AlIn2N4Sc (P4mm, no. 99), +0.8% axial strain in the [110] direction
functional: DFT-PBE
a-axis lattice constant: 3.226 Å
cell length c: 9.029 Å
calculated density: 6.320 g/cm³
nearest-neighbor distance averaged over all atoms: 2.126 Å
shortest bond length from Sc to its first coordination sphere: 2.061 Å
longest Sc–X distance (X = first-shell neighbor): 2.397 Å

CGeSiSn (Pmm2, no. 25)
functional: revTPSS
theoretical energy band gap: 0.00 eV